DFT results

Hf2Nb2Zn (I4/mmm)
functional: vdW-DF-C09
remark: doubtful: it includes the strain energy of another functional's geometry
ΔEf: -0.10 eV atom⁻¹

Cd3Y3Au2Ag (P-62m)
functional: r²SCAN
ΔEf: -0.65 eV atom⁻¹

BaSr3Au6 (Amm2)
functional: LDA
remark: doubtful: it includes the strain energy of another functional's geometry
ΔEf: -0.57 eV atom⁻¹

MnFe11Pt4Pd2Ni2 (I4mm)
functional: GGA-PBEsol
ΔEf: -0.04 eV atom⁻¹

ZrHgS2 (C2/c)
functional: r²SCAN
ΔEf: -1.33 eV atom⁻¹

RbCaCl3 (P4/mbm)
functional: PET-OMat-S (machine-learned potential)
ΔEf: -2.42 eV atom⁻¹

SrPt4Sb6 (C2/c)
functional: GGA-PBEsol
ΔEf: -0.60 eV atom⁻¹

MnPtCo2Ni4B8 (Cm)
functional: LDA
remark: doubtful: it includes the strain energy of another functional's geometry
ΔEf: -0.32 eV atom⁻¹

In5As4Sb (Imm2)
functional: PET-OMAD-S (machine-learned potential)
ΔEf: -0.16 eV atom⁻¹

Zr2TiTe6 (C2/m)
functional: rMS-RPBEl
remark: doubtful: it includes the strain energy of another functional's geometry
ΔEf: -0.84 eV atom⁻¹

BaAg4Zn4 (I4/m)
functional: r²SCAN
ΔEf: -0.11 eV atom⁻¹

Fe2GeO5 (Cmcm)
functional: r²SCAN+rVV10
remark: doubtful: it includes the strain energy of another functional's geometry
ΔEf: -1.68 eV atom⁻¹

Sr4AsP3F4 (Cm)
functional: GGA-PBEsol
remark: doubtful: it relaxed to a cell whose proportions differ from the given one's by over 8%
ΔEf: -2.36 eV atom⁻¹

Mn2Fe9Co (P-6m2)
functional: GGA-PBEsol
remark: not the ground state
ΔEf: -0.03 eV atom⁻¹

Sr4Al2InPbBi8 (Pmm2)
functional: LDA
remark: doubtful: it includes the strain energy of another functional's geometry
ΔEf: -0.41 eV atom⁻¹

Hf5VAg4 (Cmmm)
functional: HSE
ΔEf: -0.05 eV atom⁻¹

Ca2Pd6Ge3 (P-62m)
functional: r²SCAN+SOC
remark: doubtful: it includes the strain energy of another functional's geometry
ΔEf: -0.66 eV atom⁻¹

CaRhGeSi2 (I4mm)
functional: GGA-PBEsol
ΔEf: -0.66 eV atom⁻¹

U2MoWB8 (Amm2)
functional: GGA-PBEsol
ΔEf: -0.53 eV atom⁻¹

Mg2STe (R3m)
functional: r²SCAN
ΔEf: -1.29 eV atom⁻¹

Hf5PtZn4 (P4/mmm)
functional: r²SCAN
ΔEf: -0.38 eV atom⁻¹

Mo4Cr (I4/m)
functional: LDA
remark: doubtful: it includes the strain energy of another functional's geometry
ΔEf: 0.08 eV atom⁻¹

Cs3KTe2Cl8I4 (P-4m2)
functional: WC
ΔEf: -1.22 eV atom⁻¹

AlGa4N3As2 (P1)
functional: PET-OMat-S+D3(BJ) (machine-learned potential)
ΔEf: -0.42 eV atom⁻¹